tetragonal ScMg₂Ge in P4/mmm by r²SCAN -> R at λ = 450 nm 56 %, R at λ = 550 nm 51 %, R at λ = 633 nm 50 %, R at λ = 650 nm 50 %